First-principles data

In experiments on NbO (Pm-3m), the formation enthalpy is -406 kJ/mol (298 K). Within r2SCAN+rVV10, NbO (Pm-3m) is found to have a formation energy from the elements of -2.26 eV/atom.